First-principles data

| Compound | Case | Theory | Remark | Hf 4f7/2 XPS binding energy referred to the vacuum level of the surface before adsorption and calibrated to a single measured peak [eV] |
|---|---|---|---|---|
| bare monoclinic-phase HfO2 (-111) substrate | surface Hf atom (bonded to 6 O, and to F of the adsorbate; 1.2 Å below the adsorbate-free surface's top heavy atom; one of 3 alike) beside reacted MoF6 (split into F5Mo (on Hf and O) and F (on Hf)), adsorbate coverage of 0.76 per nm² | HSE06 ΔSCF on r²SCAN+rVV10 geometries | its lab check passed, but had no case like this; its calibration, in a metal, may not carry over; other products may be lower; less sure for a transition metal in a compound | 21.61 |